OH-terminated α-cristobalite SiO2(101) with 4.9 single Si-OH groups per nm², band of the umbrella of CH3 bonded to C (2 modes per cell) at the reacting site after the step O-H* + Hf(MeCp)2Me(OMe) → O-Hf(MeCp)2(OMe)* + CH4, A_cell = 1.6 nm² by rev-vdW-DF2 (remark: not checked against measurements; the product may have lower forms) -> out-of-plane IR intensity per cell 1.4 km/mol
Si(100)-(2×1) with 0.5 ML OH and 0.5 ML H (one of each on every dimer, OH all on one side of the row), band of the symmetric Si-O stretch of O bonded to two Si (mixed with the symmetric Si-C stretch of CH3 bonded to Si; motion of the slab's own bonds; one mode per cell) at the reacting site after the step O-H* + SiMe3(NMe2) → O-SiMe3* + HNMe2, A_cell = 1.2 nm² by rev-vdW-DF2 (remark: not checked against measurements; the product may have lower forms) -> out-of-plane IR intensity per cell 0.2 km/mol